Simulation summary

CoSi2 (Fm-3m), fluorite-type structure
functional: DFT-r2SCAN
unit-cell edge length a: 5.313 Å
experiment: a = 5.36 Å (fluorite, 298 K)

bare Mo(110), N atom (in C6H18HfN3; bonded to 2 C and Hf, and to Mo of the surface; one of 2 alike) of the adsorbed product of the step Hf(NMe2)4 → Hf(NMe2)3* + NMe2*, coverage 0.89 per nm²
functional: PBEsol ΔSCF on r2SCAN+rVV10 geometries
remark: its lab check passed, but had no case like this; the product may have lower forms
N 1s BE (vs. E_F, one-point calibration to experiment): 398.83 eV

amorphous Si2N2O surface terminated with 1.7 NH2, 3.4 OH and 3.4 NH groups per nm², aniline adsorbed, simulation cell cross-section 1.18 nm²
functional: rev-vdW-DF2//r2SCAN+rVV10
remark: not checked against measurements; one patch of a glass that a learned potential made; the slab has a lower form
adsorption energy of the intact molecule, negative when bound: -0.75 eV

the reaction Hf(N(CH3)2)2(NH3)* → Hf(N(CH3)2)(NH3)* + N(CH3)2* on Hf/N-terminated HfN(100)
functional: rev-vdW-DF2
remark: the program warned about an electronic state
Hf–N distance in the transition state, breaking bond: 3.38 Å
magnitude of the imaginary frequency at the transition state in the rigid-slab approximation: 121 cm-1
Bader charge on the adsorbate in the transition state (net): -0.55 e
change in forward activation energy on including zero-point energy: -0.05 eV